Simulation summary

- freestanding (001)-oriented ZrO₂ thin film 8 cation layers thick, cut from the ferroelectric orthorhombic Pca2_1 phase, [001] polar axis, fluorine replacing oxygen 2 for 1, 2 O replaced per 27 Å² on each face, face polarity from the unrelaxed cut: one-shot HSE06 on r2SCAN+rVV10 orbitals and geometries (remark: not checked against measurements; the film left that phase as it relaxed, and what it became depends on the search) slab excess energy over the bulk crystal and isolated HF and H₂O at 0 K, divided by the combined area of both faces -1.581 J/m2, relative energy (references: monoclinic P21/c bulk, free HF and free H₂O, 0 K) -266.8 meV per cation
- β-Si₃N₄(0001) (NH₂: 6.0 nm⁻², NH: 6.0 nm⁻²), etch step (*N)2(*NH)ZrF + HF(g) + H2O(g) → (*N)2ZrF2···*NH2 + H2O(g) (HF adding across the Zr-N back bond (to *NH), with H2O as the proton's relay; Zr in place of the reacting Si atom; the site also has a dative bond to *NH), simulation box with 1.50 nm² in-plane area: transition-state theory on HSE06-D3(BJ)//r2SCAN+rVV10 (remark: r2SCAN+rVV10 missed its lab check on barriers) decadic logarithm of the barrier-crossing rate constant in s⁻¹ from the adsorbed state at 25 °C 6.8, decadic logarithm of the barrier-crossing rate constant in s⁻¹ from the adsorbed state at 250 °C 9.4, decadic logarithm of the barrier-crossing rate constant in s⁻¹ from the adsorbed state at 600 °C 10.7
- Si(100)-(2×1), with one H on each dimer atom, reaction Si-H* + SiHCl3 → Si-Cl* + SiH2Cl2 (ligand's swap with surface hydrogen), 1.18 nm² cell: HSE06-D3(BJ)//r2SCAN+rVV10 with a ωB97M-V cluster correction (remark: not checked against measurements) E_ads before reaction (negative = bound) -0.43 eV, ΔE_rxn (separated reactants → separated products) -0.03 eV, ΔE_rxn from separated reactants to products still adsorbed on the surface -0.36 eV, gaseous product desorption energy 0.33 eV
- Al3 N4 Y1 (No. 8), In at the Al position (In_Al), alloy with ordered site occupancy, 2a crystallographic site with 4 adjacent nitrogen atoms, 1.96 Å away on average: r²SCAN nearest-neighbor In-N distance (charge state 0) 2.14 Å, off-center displacement of In (charge state 0) 0.05 Å, nearest-neighbor In-N distance (charge state -2) 2.27 Å, off-center displacement of In (charge state -2) 0.14 Å
- AlMe2Cl adsorbed on bare hexagonal La2O3(0001), non-dissociative adsorption, θ = 0.83 nm⁻²: ωB97M-V//r2SCAN+rVV10 (remark: not checked against measurements) adsorption energy relative to half a free dimethylaluminum chloride molecule, [AlMe2Cl]2 -2.21 eV
- a-Al₂O₃ with a surface OH coverage of 7.2 per nm², reaction O-H* + Mo(NMe2)4 → O-Mo(NMe2)3* + HNMe2 (Mo(NMe2)4 = tetrakis(dimethylamido)molybdenum) at a full inhibitor layer of aniline (bound by aniline + OH* → C6H6N* + H2O; 4.5 per nm²), 1.11 nm² of surface per supercell: optB88-vdW//r2SCAN+rVV10 (remark: not checked against measurements; from a constrained structure, not a true saddle; its electronic state is in doubt; one patch of a glass that a learned potential made; other bonds change too; the slab has a lower form) transition-state energy relative to the separated reactants 10.59 eV, ΔE‡ (from the adsorbed state) 11.46 eV, change in transition-state energy on inhibition, inhibited minus uninhibited, most favourable site on each surface 11.82 eV
- *TiF₄ + *AlH₂ → *AlH₂F + *TiF₃ on Al-terminated Al₃Ti(110): rev-vdW-DF2 (remark: this method missed its lab check; the saddle has no imaginary mode on a rigid slab) activation energy Ea (reference: reactants adsorbed separately) 0.55 eV
- polar orthorhombic (Pca21) ZrO2 with Ge on 3.12% of the cation sites and Ti on 3.12% of the cation sites, stress-free, one quasi-random Zr30GeTiO64 cell: PBEsol (remark: not checked against measurements) unit-cell edge length a 5.265 Å, lattice parameter b 5.032 Å, c lattice parameter 5.058 Å
- single Rh adatom at a close-packed step of Ir(100): r2SCAN+rVV10 (remark: this method missed its lab check on metal adatoms) E_ads at the step foot (vs. free atom, negative = bound) -6.004 eV
- isolated neutral F–Co atom pair, lowest-energy electronic state found: scalar-relativistic r2SCAN HOMO energy at 0.125 Å -7.80 eV, HOMO energy at 0.15 Å -6.31 eV, HOMO energy at 0.2 Å -6.19 eV, HOMO energy at 0.25 Å -6.28 eV, HOMO energy at 0.3 Å -6.60 eV, HOMO energy at 0.35 Å -5.19 eV
- InGaZnO4 (P2/m), interstitial F next to interstitial H, Ga and Zn ordered in rows, charge 0, C1 symmetry, atom: the defect's F, with 1 Ga, 1 H, 2 Zn and 3 O as neighbours: r²SCAN single-atom spring constant k_max along the stiffest direction with all other atoms clamped 21.0 eV/Å², on-site IFC (intermediate axis, other atoms fixed) 16.2 eV/Å², lowest eigenvalue of the single-atom Hessian (all other atoms frozen) 1.23 eV/Å²
- gaseous Te(CF3)Cl, name: chloro(trifluoromethyl)tellurium: ωB97M-V//ωB97X-D3(BJ) (remark: not checked against measurements) vertical ionization energy 9.24 eV, ionization energy (adiabatic) 9.09 eV, VEA 0.92 eV, EA (adiabatic) 2.04 eV
- methylated amorphous SiO2 (a model of SiOCH), with 2.8 Si-CH3 and 1.4 OH per nm², RuO4 adsorbed on a full inhibitor layer of (dimethylamino)dimethyl(octyl)silane (bound by SiMe2(nOct)(NMe2) + H* → SiC10H23* + C2H7N; 0.7 per nm²), 1.45 nm² cell: transition-state theory on rev-vdW-DF2//r2SCAN+rVV10 (remark: not checked against measurements; one patch of a glass that a learned potential made; the slab may have a lower form; with estimated vibrations) log10 k_des (k_des in s⁻¹) for desorption of the intact molecule at 150 °C 12.7
- bare InN(112̄0) surface, reaction Ga (adatom) + In (top layer) → Ga (top layer) + In (adatom) (an adatom's exchange into the top layer), slab model with a 1.40 nm² lateral cell: RPBE//r2SCAN+rVV10 (remark: not checked against measurements) activation barrier from an intermediate 1.11 eV, reverse reaction barrier 2.22 eV, effective energy barrier (largest climb from any state to any later state on the path) 1.11 eV
- aqueous half-reaction [Cu(NH3)3(H2O)2]²⁺ + e⁻ ⇌ [Cu(NH3)3(H2O)]⁺ + H2O: ωB97M-V/SMD//B3LYP-D4 with 12 explicit outer waters (remark: the method's mean absolute error on like measurements is 0.19 V) standard electrode potential vs SHE 0.02 V
- FeI(CO)₄⁺ + I + 2e⁻ channel in electron ionization of gaseous FeI₂(CO)₄: ωB97M-V//ωB97X-D3(BJ) (remark: not checked against measurements; includes a large, rough spin-orbit shift) 0 K thermochemical threshold energy 9.60 eV
- solution equilibrium [MoO₄]^2- + C₂H₅NO₂ <=> [MoO₃(C₂H₄NO₂)(OH)]^2- with water as the solvent, ligand, in any protonation state: glycinate: ωB97M-V/C-PCM//B3LYP-D4 with no outer waters (remark: not checked against measurements, and ωB97M-V/SMD's mean absolute error on binding constants is 8.1 log units) log10 equilibrium constant (25 °C) 1.4
- amorphous In-Ga-O with In:Ga = 1:1, Ga atom (with a share of the trapped electrons; neighbours O at 1.88, 1.88 and 1.88 Å; nearest metal In at 2.97 Å; 1.67 Å from the defect) at an O vacancy (charge 0; the missing O was bonded to 2 In and 1 Ga; nearest metals Ga at 1.7 Å, In at 1.9 Å, In at 2.0 Å, Ga at 3.7 Å and In at 3.7 Å): r²SCAN (remark: a learned potential made the glass; the structure isn't a minimum in HSE06) increase in s-electron count within the atomic sphere relative to the same atom without the defect 0.07
- Al (No. 225), uniaxial tension along [111] superimposed on a constant hydrostatic pressure of 4 GPa, other stress components relaxed, stress and strain relative to the hydrostatic state: PBEsol (remark: past the first instability in r2SCAN) true stress σ at a tensile strain of 17.5% 13.2 GPa, true stress σ at a tensile strain of 20% 14.1 GPa, true stress σ at a tensile strain of 22.5% 14.7 GPa, true stress σ at a tensile strain of 25% 15.1 GPa, true stress σ at a tensile strain of 27.5% 15.5 GPa, true stress σ at a tensile strain of 30% 15.7 GPa
- Ni3Si (Pm-3m), Ni vacancy: PBEsol (remark: the same calculation in r2SCAN missed its lab check on diffusion in compounds) migration barrier Em 1.16 eV, diffusion activation energy Q, E_f + Em, stoichiometric composition at 300 °C 2.74 eV
- free-standing monolayer 2H-MoS₂ with O replacing S next to a vacancy of S in the opposite S plane: r2SCAN+rVV10+SOC (remark: such values missed their lab check) charge-state transition level (+1/0) referenced to the VBM -0.17 eV, charge-state transition level (+1/0) under the CBM 1.90 eV, Fermi-level position of the +1/0 charge-state transition, with the vacuum level as zero -6.29 eV, charge-state transition level (0/−1) referenced to the VBM 1.54 eV, charge-state transition level (0/−1) under the CBM 0.19 eV, Fermi-level position of the 0/-1 charge-state transition, with the vacuum level as zero -4.58 eV
- B2 OsAl, relaxed using the r2SCAN functional: LAK mean Fermi velocity vF 8.34 ×10⁵ m/s
- dissociative attachment process e + WHCl₅ → Cl⁻ + WHCl₄ in the gas phase: B2GP-PLYP-D3(BJ)//ωB97X-D3(BJ) (remark: not checked against measurements) 0 K thermochemical threshold energy -1.19 eV
- monoclinic HfO₂ (No. 14), missing O atom neighboring a H interstitial (v_O–Hᵢ), charge -2, at a 4-fold site of O, C1 symmetry, local vibrational mode: the 3rd highest of 3: r²SCAN (remark: may lie within the host's longitudinal optical band) mode frequency (harmonic) 865 cm⁻¹, harmonic vibrational frequency with ¹⁸O substituted for ¹⁶O at an O site 2.23 Å from the defect H atom 858 cm⁻¹